First-principles data

crystal; system; functional; remark; result
adsorbate-free amorphous HfO2; "reaction [C6H7N]* + HfCl4 → [C6H7N]·HfCl4* at a full inhibitor layer of aniline (bound by aniline → C6H6N* + H*; 1.7 per nm²), 1.19 nm² cell, gas at 10 Pa"; transition-state theory on r2SCAN+rVV10; "not checked against measurements; an unconfirmed saddle; one patch of a glass that a learned potential made; with estimated vibrations"; "Arrhenius activation energy of the reaction from the adsorbed state at 250 °C 1.46 eV; log₁₀ of the Arrhenius prefactor for the surface reaction starting from the adsorbed state, in s⁻¹, at 250 °C 13.1; log10 of the surface reaction rate constant relative to the adsorbed state, k in s⁻¹, T = 250 °C -0.9; log10(k_rev/s⁻¹) at 250 °C 5.2; base-10 logarithm of the per-site forward rate in s⁻¹ at 250 °C, assuming no reverse reaction -0.9"
amorphous SiO2 with 4.1 OH per nm²; "reaction O-H* + NiCp2 → O-Ni(C5H5)* + CpH (NiCp2 = bis(cyclopentadienyl)nickel) at a full inhibitor layer of (dimethylamino)trimethylsilane (bound by SiMe3(NMe2) + H* → SiC3H9* + C2H7N; 2.8 per nm²), less one molecule per cell,, 1.45 nm² cell, gas at 10 Pa"; transition-state theory on r2SCAN+rVV10; "not checked against measurements; one patch of a glass that a learned potential made; the slab has a lower form; with estimated vibrations"; "Arrhenius activation energy of the reaction from the adsorbed state at 250 °C 1.14 eV; log₁₀ of the Arrhenius prefactor for the surface reaction starting from the adsorbed state, in s⁻¹, at 250 °C 11.7; log10 of the surface reaction rate constant relative to the adsorbed state, k in s⁻¹, T = 250 °C 0.8; log10(k_rev/s⁻¹) at 250 °C 5.2; Arrhenius activation energy for desorption of the gaseous product at 250 °C 0.83 eV; log10 of the product desorption prefactor in s⁻¹ (250 °C) 16.7"
clean TiN(100); "reaction Ru(tmm)(CO)3 → Ru(tmm)(CO)2* + CO* (Ru(tmm)(CO)3 = tricarbonyl(trimethylenemethane)ruthenium) at a full inhibitor layer of pinacolborane (bound by HBpin → HBpin*; 2.2 per nm²), 1.78 nm² cell, gas at 10 Pa"; transition-state theory on optB88-vdW//r2SCAN+rVV10; "not checked against measurements; from a constrained structure, not a true saddle; with estimated vibrations"; "Arrhenius activation energy of the reaction from the adsorbed state at 250 °C 1.17 eV; log10 of the surface reaction rate constant relative to the adsorbed state, k in s⁻¹, T = 250 °C 0.0; log10(k_rev/s⁻¹) at 250 °C 8.0; base-10 logarithm of the per-site forward rate in s⁻¹ at 250 °C, assuming no reverse reaction -9.5"
bare Ru(10-10) surface; "reaction HfCl4 → HfCl3* + Cl* at a full inhibitor layer of (dimethylamino)trimethylsilane (bound by SiMe3(NMe2) → SiC5H14N* + ½ H2; 2.2 per nm²), less one molecule per cell,, 0.92 nm² cell, gas at 10 Pa"; transition-state theory on optB88-vdW//r2SCAN+rVV10; "not checked against measurements; its electronic state is in doubt; r2SCAN+rVV10's magnetism here may be an artefact; with estimated vibrations"; "Arrhenius activation energy of the reaction from the adsorbed state at 250 °C 0.25 eV; log10 of the surface reaction rate constant relative to the adsorbed state, k in s⁻¹, T = 250 °C 10.7; log10(k_rev/s⁻¹) at 250 °C 10.2; base-10 logarithm of the per-site forward rate in s⁻¹ at 250 °C, assuming no reverse reaction 4.1"
bare W(110) surface; "reaction MoCl5 → MoCl4* + Cl* at a full inhibitor layer of aniline (bound by aniline → C6H6N* + ½ H2; 2.7 per nm²), 1.48 nm² cell, gas at 10 Pa"; transition-state theory on r2SCAN+rVV10; "not checked against measurements; from a constrained structure, not a true saddle; the inhibitors move aside, over an unknown barrier; with estimated vibrations"; "Arrhenius activation energy of the reaction from the adsorbed state at 400 °C 0.14 eV; log₁₀ of the Arrhenius prefactor for the surface reaction starting from the adsorbed state, in s⁻¹, at 400 °C 13.2; log10 of the surface reaction rate constant relative to the adsorbed state, k in s⁻¹, T = 400 °C 12.1; base-10 logarithm of the per-site forward rate in s⁻¹ at 400 °C, assuming no reverse reaction 4.1"
bare Cu(111) surface; "reaction HfCl4 → HfCl3* + Cl* at a full inhibitor layer of 1,3-diisopropylimidazol-2-ylidene (bound by IiPr → IiPr*; 1.3 per nm²), 1.48 nm² cell, gas at 10 Pa"; transition-state theory on optB88-vdW//r2SCAN+rVV10; "not checked against measurements; from a constrained structure, not a true saddle; the top may be a constrained point on the way into the layer; with estimated vibrations"; "Arrhenius activation energy of the reaction from the adsorbed state at 250 °C 0.34 eV; log10 of the surface reaction rate constant relative to the adsorbed state, k in s⁻¹, T = 250 °C 8.8; log10(k_rev/s⁻¹) at 250 °C 7.2; base-10 logarithm of the per-site forward rate in s⁻¹ at 250 °C, assuming no reverse reaction 1.9"